Calculated properties

[DFT-r2SCAN] orthorhombic MgBeSe₂ in Pna2₁, no. 33, (210) facet: surface energy per unit area = 0.45 J/m²
[DFT-r2SCAN] rhombohedral Zn₉Ge₈Ta₂O₃₀ in R3, no. 146: volume per atom = 10.1 Å³ per atom
[DFT-PBEsol] hexagonal CaRh₂Zn₃ in P6/mmm, no. 191, (10-10) facet: WF = 3.21 eV
[DFT-HSE06] rhombohedral InNbO₃ in R3m, no. 160: calculated minimum direct band gap = 1.51 eV
[DFT-r2SCAN] monoclinic La₃BiO₃ in C2/m, no. 12, (100) facet: surface energy per unit area = 0.61 J/m²
[r²SCAN+rVV10] Pb2Sb3O9Br in P-3: net spin moment = 0.00 Bohr magnetons per atom
[r²SCAN+rVV10] tetragonal Cs₂Ba₂₅Ti₂O₂₈ in P4mm, no. 99: volume per atom = 23.8 Å³ per atom
[r²SCAN+rVV10] YTa3W2MoS12 in P21/m, (010) surface: surface energy per unit area = 0.68 J/m²
[r²SCAN+rVV10] In2(NH2)S2Cl in Pmmn, (001) surface: ionization potential (semilocal DFT) = 6.66 eV, EA (semi-local DFT) = 4.90 eV
[DFT-r2SCAN] orthorhombic TaO(AsO₄) in Pnma, no. 62: calculated minimum direct band gap = 4.20 eV
[DFT-r2SCAN] orthorhombic Y₃Si₂ in Cmmm, no. 65: bulk elastic modulus = 73 GPa
[DFT-r2SCAN] tetragonal Zr₄MoC₂N₂ in I4/mmm, no. 139: volume per atom = 13.2 Å³ per atom
[r²SCAN+rVV10] orthorhombic germanium disulfide in Fdd2, no. 43: shear modulus G = 15 GPa, Young's modulus (Y) = 36 GPa; vs experimental value: GeS2 (amorphous): shear modulus 6.06 GPa (glass, listed for glass transition range), Young's modulus 20 GPa
[DFT-r2SCAN] Y23AgAl8O48 in P1: volume per atom = 13.0 Å³ per atom
[r²SCAN+rVV10] rhombohedral Cs₅Li₆Sc₃₆In₂₇Te₇₄ in R3, no. 146: net spin moment = 0.00 Bohr magnetons per atom
[DFT-HSE06] monoclinic YCu₂ScTeSe₃ in Pm, no. 6: net spin moment = 0.00 Bohr magnetons per atom